Computed values

antipolar Pbca HfO₂ (100) slab in vacuum (12 cation layers), Miller indices referred to a 10.0 × 5.2 × 5.0 Å cell, clean surface | r2SCAN+rVV10 (remark: not checked against measurements; the k-mesh can miss a band edge) | ionisation energy (mean of both faces): 7.45 eV | electron affinity (mean of both faces): 3.12 eV | theoretical band gap (counting any surface states): 4.3 eV
m-Hf₀.₅Zr₀.₅O₂ (011) slab in vacuum (P21/c, 8 cation layers), Hf planes alternating with Zr planes, H₂O coverage: 4 per 38 Å² cell on each face | r2SCAN+rVV10 (remark: not checked against measurements; some molecules are loosely bound and turn easily; sensitive to the arrangement of H; the k-mesh can miss a band edge) | ionisation energy (face with the higher vacuum level): 5.34 eV | ionisation energy (face with the lower vacuum level): 5.28 eV | electron affinity (face with the higher vacuum level): 0.99 eV | electron affinity (face with the lower vacuum level): 0.94 eV | theoretical band gap (counting any surface states): 4.3 eV
m-ZrO₂ (100) slab in vacuum (P21/c, 6 cation layers), under +3% biaxial strain, clean surfaces | one-shot HSE06 on r2SCAN+rVV10 orbitals and geometries (remark: this method missed its lab check; the k-mesh can miss a band edge) | ionisation energy (from the bulk band edge, mean of both faces): 8.49 eV